DFT results

Crystal, Case, Theory, Total spin-up minus spin-down population of the Al atoms [electrons], Total spin-up minus spin-down population of the N atoms [electrons], Total spin-up minus spin-down population of the S atoms [electrons], Total spin-up minus spin-down population of the Sc atoms [electrons]
wurtzite aluminium nitride, "nearest-neighbor S(N)–Sc(Al) pair, charge state 0, total spin 1/2, point group approx. Cs", DD-PBE0 on HSE06 geometries, 0.23, 0.16, 0.08, 0.53